Simulation summary

first intermediate in the aqueous cleavage of the Si-C bond of SiF3-CH3 (a cluster model of a low-k organosilicate) by NH2O⁻, 3 further explicit waters, etchant at 1 mol/L, associative path; at this point: adduct by B3LYP-D4/C-PCM → length of the Si–C bond to the leaving group 1.867 Å, new Si–O bond length 1.667 Å, angle of the new bond relative to the bond to the leaving group 123 degrees
second transition state in the aqueous cleavage of the Si-C bond of Si(OH)2-CH2 in the ring Si(OH)2CH2(SiH2CH2)2 (a cluster model of SiC or SiCO) by F⁻, 3 further explicit waters, etchant at 1 mol/L, associative path; at this point: Si-C breaks and H transfer by B3LYP-D4/C-PCM → length of the Si–C bond to the leaving group 2.815 Å, magnitude of the unstable-mode frequency 281 cm⁻¹